DFT results

4H-CSi, Cl incorporated on the C sublattice next to vanadium incorporated on the Si sublattice, 4H polytype, charge +2, spin 1, on the quasi-cubic site of C and the quasi-cubic site of Si, about C3v symmetry, nucleus: Si with 4 C at 1.85 to 1.93 Å, 2.68 Å from the atom with the most spin, mean of 3 alike by hybrid DFT (HSE06) → atomic spin population (Voronoi partitioning) 0.016 electrons, net s-electron spin within the atom's projector augmented-wave sphere 0.004 electrons, Nd↑ − Nd↓ in the atom's PAW sphere 0.006 electrons
cubic O3Y2, F_O-Zr_Y, charge -1, spin 1/2, on the Y site with 6 O at a mean 2.28 Å, about C1 symmetry, nucleus: Y with 6 O at 2.24 to 2.39 Å, 3.77 Å from the atom with the most spin by hybrid DFT (HSE06) → atomic spin population (Voronoi partitioning) 0.145 electrons, net s-electron spin within the atom's projector augmented-wave sphere 0.006 electrons, local p-channel spin population (PAW-sphere projection) 0.022 electrons, Nd↑ − Nd↓ in the atom's PAW sphere 0.067 electrons, f-electron spin density integrated over the atomic PAW sphere 0.004 electrons
rutile SnO2 (P42/mnm), Ag on Sn's site, charge -1, spin 1, about D2h symmetry, nucleus: Sn with 6 O at 2.02 to 2.08 Å, 3.19 Å from the atom with the most spin, mean of 2 alike by hybrid DFT (HSE06) → atomic spin population (Voronoi partitioning) -0.001 electrons, net s-electron spin within the atom's projector augmented-wave sphere -0.004 electrons, Nd↑ − Nd↓ in the atom's PAW sphere 0.001 electrons, f-electron spin density integrated over the atomic PAW sphere 0.001 electrons
AlN, Li_Al-S_N, charge +2, spin 3/2, about C3v symmetry, nucleus: Al with 4 N at 1.87 to 1.89 Å, 1.89 Å from the atom with the most spin, mean of 6 alike by PBEsol on HSE06 geometries (remark: the ground state is unsure) → atomic spin population (Voronoi partitioning) -0.001 electrons
m-O2Zr, F_O-F_i, charge -1, spin 1/2, on the O site with 3 Zr at a mean 2.09 Å, about C1 symmetry, nucleus: Zr with 7 O at 2.07 to 2.32 Å, 3.37 Å from the atom with the most spin by hybrid DFT (HSE06) → atomic spin population (Voronoi partitioning) 0.074 electrons, net s-electron spin within the atom's projector augmented-wave sphere 0.006 electrons, Nd↑ − Nd↓ in the atom's PAW sphere 0.054 electrons
MgO, Re_Mg defect, charge +1, spin 1, about D4h symmetry, nucleus: Re with 6 O at 2.06 to 2.13 Å, part of the defect and with the most spin by r2SCAN on HSE06 geometries → atomic spin population (Voronoi partitioning) 1.512 electrons
monoclinic HfO2, S_O-Ti_Hf, charge -1, spin 1/2, on the O site with 3 Hf at a mean 2.08 Å, about C1 symmetry, nucleus: Hf with 7 O at 2.04 to 2.25 Å, 3.24 Å from the atom with the most spin by hybrid DFT (HSE06) → atomic spin population (Voronoi partitioning) 0.003 electrons, Nd↑ − Nd↓ in the atom's PAW sphere 0.002 electrons
α-Al2O3 (R-3c, #167), Y_Al-Y_Al, charge +1, spin 1/2, about C1 symmetry, nucleus: Y with 8 O at 2.07 to 3.00 Å, part of the defect, 4.12 Å from the atom with the most spin by hybrid DFT (HSE06) → atomic spin population (Voronoi partitioning) 0.010 electrons, net s-electron spin within the atom's projector augmented-wave sphere 0.001 electrons, local p-channel spin population (PAW-sphere projection) 0.018 electrons, Nd↑ − Nd↓ in the atom's PAW sphere 0.010 electrons, f-electron spin density integrated over the atomic PAW sphere 0.004 electrons
Ge, Mn_i defect, at the measured lattice, charge +1, spin 2, about C3v symmetry, nucleus: Ge with 4 Ge at 2.43 to 2.51 Å and 1 Mn at 2.59 Å, 2.59 Å from the atom with the most spin, mean of 3 alike by hybrid DFT (HSE06) → atomic spin population (Voronoi partitioning) 0.016 electrons, net s-electron spin within the atom's projector augmented-wave sphere -0.002 electrons, local p-channel spin population (PAW-sphere projection) 0.004 electrons, Nd↑ − Nd↓ in the atom's PAW sphere 0.003 electrons
tetragonal HfO4Si (I41/amd, #141), P_Si-Y_Hf, charge +1, spin 1/2, about Cs symmetry, nucleus: Hf with 8 O at 2.05 to 2.27 Å, 2.25 Å from the atom with the most spin by r2SCAN on HSE06 geometries → atomic spin population (Voronoi partitioning) -0.008 electrons
Si, Sn_Si-Te_Si, charge +1, spin 1/2, about C3v symmetry, nucleus: Si with 3 Si at 2.33 to 2.34 Å and 1 Te at 2.63 Å, with the most spin, mean of 3 alike by hybrid DFT (HSE06) (remark: probably depends on the cell's size) → atomic spin population (Voronoi partitioning) 0.095 electrons, net s-electron spin within the atom's projector augmented-wave sphere 0.002 electrons, local p-channel spin population (PAW-sphere projection) 0.031 electrons, Nd↑ − Nd↓ in the atom's PAW sphere 0.001 electrons
HfZrO4 (Pc), W on Hf's site next to interstitial O, polar orthorhombic phase, Hf and Zr in alternate (001) planes, charge -2, spin 1, about C1 symmetry, nucleus: Hf with 8 O at 2.07 to 2.35 Å, 3.5 Å from the atom with the most spin by PBEsol on HSE06 geometries → atomic spin population (Voronoi partitioning) 0.013 electrons